{"formula": "BaCoSi", "sg": "P4/nmm", "xc": "r2SCAN+rVV10", "remark": "doubtful: it includes the strain energy of another functional's geometry", "formation energy [eV/atom]": -0.4}
{"formula": "tetragonal CuPt2Y", "sg": "#139", "xc": "PBEsol", "calculated electronic band gap [eV]": 0.0}
{"formula": "monoclinic Al4Ga3BN8", "sg": "#8", "case": "V(Al)^{0} defect (site 2 of 3), 32-atom cell, from the pure elements", "xc": "r2SCAN+D3(BJ)", "remark": "doubtful", "E_form [eV]": 9.1}
{"formula": "tetragonal HgCdS2", "sg": "#115", "case": "(100) surface plane, 6.2 Å film", "xc": "PBEsol", "calculated electronic band gap [eV]": 1.2}